TiSiN2O (Cc, no. 9) was studied in DFT-PBEsol (remark: doubtful), where its effective mass of electrons equals 4.54 mₑ.
Within DFT-PBEsol, HfTi2Si3O12 (P1, no. 1) (remark: doubtful) is found to have an effective mass of electrons of 7.32 mₑ.
Sc2TaNbO8 (P2, no. 3) was studied in DFT-PBEsol, where its effective mass of electrons equals 1.96 mₑ.
Within DFT-r2SCAN, Li4S3O (P3m1) is found to have an effective mass of electrons of 0.57 mₑ.
A sheet of BiSb5Se2Te7 (Cm) (1 layer) was studied in rev-vdW-DF2, where its effective mass of electrons equals 0.11 mₑ.
A sheet of In4Se3S (Pm) (2 layers) was studied in r2SCAN+rVV10, where its effective mass of electrons equals 0.19 mₑ.
Within PBE+D3, an atomically thin sheet of beta-gallium(II) sulfide (N = 2 layers) (remark: doubtful) is found to have an effective mass of electrons of 0.21 mₑ.
Within optB86b-vdW, a sheet of brucite MgH2O2 (P-3m1) (1 layer) is found to have an effective mass of electrons of 0.77 mₑ.
scandium aluminate (ScAlO3) (R3c, no. 161) was studied in DFT-PBEsol (remark: doubtful), where its effective mass of electrons equals 2.74 mₑ.
Within DFT-r2SCAN, Bi4O4TeSe (Cmmm, no. 65) is found to have an effective mass of electrons of 0.16 mₑ.
Hf3SeS5 (P31m, no. 157) was studied in PBE+D3(BJ), where its effective mass of electrons equals 0.53 mₑ.
Within r2SCAN+D3(BJ), an atomically thin sheet of ordered WS1.5Se0.5 (Pm, no. 6) (layer number N = 1) is found to have an effective mass of electrons of 0.31 mₑ.